Computed values

Formula	Symmetry	Method	Remark	Energy of formation [eV/atom]
sodium cobalt fluoride (Na2CoF4)	P2_1/c	PBE+U	-	-2.67
TaNbCN	Pmm2	PBE	-	-0.73
CaZnGeAs2	P-6m2	SevenNet-l3i5 (machine-learned potential)	doubtful: it includes the strain energy of another functional's geometry	-0.41
cobalt nickel germanide (CoNi3Ge8)	P4/mmm	SevenNet-l3i5 (machine-learned potential)	-	-0.20
ordered InP0.75Sb0.25	P3m1	PBE	-	-0.16
AlGa5P6	Cm	r2SCAN	-	-0.56
Sc2RuFeO6	Pmm2	AM05	doubtful: it includes the strain energy of another functional's geometry	-1.87
EuY4Ge2Si2	Cmce	PBE+U	-	-0.73